Computed values

amorphous InGaZnO4 (cooled at 3 K/ps), O atom (bonded to 2 In, 1 Ga and 1 Zn; to 1 In, 1 Ga and 1 Zn without the defect; 2.49 Å from the defect) at interstitial H (charge -1; as H on metal; nearest metals Ga at 1.6 Å, Zn at 2.0 Å, Zn at 2.4 Å, Ga at 3.1 Å and Zn at 3.1 Å) | HSE06 on r2SCAN geometries (remark: such values missed their lab check; a learned potential made the glass; usually not the lowest form at this charge) | ¹⁷O NMR quadrupolar coupling parameter C_Q 1.83 MHz